YScIn2N4 in P4mm (-2% axial strain in the [001] direction) was studied in LDA, where its theoretical minimum direct band gap equals 0.600 eV.
Within PBEsol, Sr2MgS3 in P-3m1 is found to have an incompressibility of 60 GPa.
Within HSE06, MgCdHg2Se4 in I-42m (-0.8% axial strain in the [100] direction) is found to have a theoretical minimum direct band gap of 1.066 eV, an energy relative to the unstrained structure of 0.152 meV atom⁻¹ and a uniaxial tensile stress (negative in compression) of -0.209 GPa.
ScNi5 in F-43m (+1.6% (111) biaxial strain) was studied in LDA, where its density of states N(E) averaged over approximately EF ± 0.2 eV equals 1.395 states/eV per atom, its energy relative to the unstrained structure equals 6.320 meV atom⁻¹ and its average in-plane stress (tensile positive) equals 5.322 GPa.
CdGa4Bi4Se in R3m was studied in LDA, where its volume per atom equals 30.0 Å³/atom.
Ag2ZnSiS4 in I-4 (+1.6% uniaxial strain along [110], other dimensions held) was studied in HSE06, where its average nearest-neighbor distance equals 2.280 Å, its d_min(Ag–first shell) equals 2.567 Å and its longest Ag–X distance (X = first-shell neighbor) equals 2.641 Å.
AlMoSiN in P63mc was studied in MS2, where its density of states N(E) averaged over approximately EF ± 0.2 eV equals 0.475 states/eV per atom.
Within PBEsol, BaAg2P2 in I4/mmm (remark: doubtful: two programs disagree under PBEsol) is found to have an out-of-plane (c-axis) ρλ product of 35.88 10⁻¹⁶ Ω m².
Ga4AlNSb4 in R3m was studied in PBEsol, where its volume per atom equals 25.3 Å³/atom.
Within PET-MAD-S 1.6 (machine-learned potential), In2Ga2AlP5 in R3m is found to have an incompressibility of 72 GPa.
Within PBEsol, AuInSn in P42/mmc is found to have a ρ(300 K) of 12.9 micro-ohm cm.
CaZn4SeTe4 in Imm2 was studied in PET-MAD-S 1.6+D3(BJ) (machine-learned potential), where its ΔHf equals -0.78 eV/atom.